WC predicts that HgZnCd2Se2Te2 (space group Cm) (remark: doubtful: it includes the strain energy of another functional's geometry) has an energy of mixing from CdZnSeTe and CdHgSeTe in the R3m structure of -1.456 meV/atom. PBEsol gives HgZn3Cd4Se4Te4 (space group Cm) an energy of mixing from CdZnSeTe and CdHgSeTe in the R3m structure of -2.950 meV/atom.